Computed values

When Sn4Ge3PbSi2 (space group R3m) is calculated with PET-OMAD-S (machine-learned potential), the enthalpy of formation is 0.17 eV atom⁻¹.